DFT results

GGA-PBEsol predicts that Mn diffusion along the (11-21)[1-100] symmetric tilt grain boundary in hcp Ru (remark: the same calculation in r2SCAN missed its lab check) has an activation energy for diffusion along [1-100] (including any defect formation energy) of 3.31 eV, an activation energy for diffusion along [11-2-6] (including any defect formation energy) of 3.31 eV, an activation energy difference relative to bulk diffusion, along the easiest direction of -1.95 eV and an effective boundary activation energy with segregation, Qgb + E_seg, minus the bulk activation energy (lowest-Q direction) of -2.19 eV.
r²SCAN predicts that tin grain-boundary diffusion along the CSL Σ5 (310)[001] symmetric tilt boundary in face-centred cubic rhodium (remark: this method missed its lab check; may depend on the cell's width) has an activation energy for diffusion along [1-30] (including any defect formation energy) of 1.87 eV, an activation energy difference relative to bulk diffusion, along the easiest direction of -1.55 eV and an effective boundary activation energy with segregation, Qgb + E_seg, minus the bulk activation energy (lowest-Q direction) of -2.07 eV.